DFT results

Q: What does DFT (r2SCAN) give for a Fe dopant on a Sn site in rutile stannic oxide (P4₂/mnm) (charge state -1, 5 unpaired electrons)?
A: The d(Fe–O) for the 4 closest O atoms is 2.04 Å, the force constant k of the Fe–O stretch (4 nearest O atoms) is 2.4 eV/Å², the Fe–O distance (5th to 6th nearest O atoms) is 2.04 Å and the bond-stretching force constant k between Fe and its 5th through 6th closest O atoms is 2.0 eV/Å².

Task: estimate the DD-PBE0 on HSE06 geometries result for a C dopant on an Al site complexed with a Si dopant on an Al site in corundum (aluminum oxide) (charge +1, spin 1/2, about C3 symmetry, nucleus: Si with 6 O at 1.77 to 1.87 Å, part of the defect, 3.58 Å from the atom with the most spin) (remark: the isotropic part lacks core polarization).
Answer: Fermi-contact hyperfine coupling a for silicon-29 -0.64 MHz and anisotropic ²⁹Si hyperfine constant b (A∥ = a + 2b) -0.26 MHz

Task: estimate the LAK on r2SCAN geometries result for an O atom (bonded to 4 Zn at 1.99 to 2.17 Å) in amorphous In-Zn oxide (In:Zn = 1:3) (defect-free, quenched sample 5) (remark: such values missed their lab check; a learned potential made the glass).
Answer: ¹⁷O C_Q -2.67 MHz

Q: What does r2SCAN ΔSCF on r2SCAN+rVV10 geometries give for a C atom (bonded to H, 2 C and Co; one of 5 alike) of intact adsorbed CoCp(CO)2 on clean monoclinic HfO₂(001) surface (areal coverage of 0.95 per square nanometer) (remark: not checked against measurements; the surface is metastable, as it has a lower form; a bond of the surface opens; less sure, as electrons probably drifted into a level that the hole pulls down)?
A: The core-level C 1s binding-energy shift (relative to C bonded to H, 2 C and Co in gaseous CoCp(CO)2) is -0.92 eV and the final-state (screening) part of the C 1s shift (relative to C bonded to H, 2 C and Co in gaseous CoCp(CO)2) is -1.26 eV.

Q: What does DD-r2SCAN give for Sb at a substitutional site complexed with Te at a substitutional site in diamond cubic silicon (Fd-3m) (N↑ − N↓ equivalent to 1 μB at q = +2 and 0 μB at q = +1) (remark: it has rearranged away from the named sites; the pair isn't bound at some charges)?
A: The configuration-coordinate difference ΔQ between the q = +2 and q = +1 equilibrium geometries is 12.21 amu^½ Å and the largest atom displacement on changing charge state, +2/+1 is 0.85 Å.

Q: What does r2SCAN+rVV10 give for a Mo atom (in Cl4Mo; bonded to 4 Cl, and to 4 Pd of the surface) of the adsorbed product of the step MoCl5 → MoCl4* + Cl* on bare Pd(111) surface (areal coverage of 0.95 per square nanometer) (remark: may be in another magnetic state; the product may have lower forms)?
A: The shortest Mo–Cl bond length is 2.40 Å, the longest Mo-Cl bond distance is 2.43 Å, the shortest Mo–Pd_surf bond distance is 2.50 Å, the d_max(Mo–Pd) to the surface is 3.24 Å and the height relative to the topmost heavy atom of the surface before adsorption is 1.9 Å.

Q: What does B3LYP-D4/C-PCM give for the third transition state for hydrolysis of the Si-N bond of Si(CH₃)(NH₂)₂-NHSiH₃, a cluster model of SiCN, by water assisted by NH₃ in aqueous solution (3 further explicit waters, etchant at 1 mol/L, associative path; at this point: H transfer)?
A: The length of the Si–N bond to the leaving group is 1.921 Å and the unsigned wavenumber of the imaginary mode is 943 cm^-1.

Q: What does hybrid DFT (HSE06) give for complex of one oxygen vacancy and 2 hydrogen atoms near the a-Hf₀.₅Zr₀.₅O₂/a-SiO₂ interface (a-Hf₀.₅Zr₀.₅O₂ side of interface 1, d = 1.2 Å) (remark: one site in one model; shallow levels aren't counted; the passivant doesn't stay bonded at the defect; a nearby site is lower; a lower state of another sort isn't counted; its depth differs with its charge)?
A: The stable charge state q at EF = EV (amorphous Hf₀.₅Zr₀.₅O₂) is 4 e and the stable defect charge for the Fermi level at the bottom of the conduction band of amorphous Hf₀.₅Zr₀.₅O₂ is 2 e.